Calculations on an O atom (bonded to 1 In, 1 Ga and 1 Zn; 1.53 Å from the defect) at interstitial H (charge +1; as a hydroxyl; nearest metals In at 2.4 Å, In at 2.6 Å, Zn at 2.8 Å, Zn at 2.8 Å and Ga at 2.8 Å) in amorphous InGaZnO4 cooled from the melt at 270 K/ps with LAK on r2SCAN geometries (remark: such values missed their lab check; a learned potential made the glass) yield a quadrupole coupling C_Q of ¹⁷O of 1.91 MHz.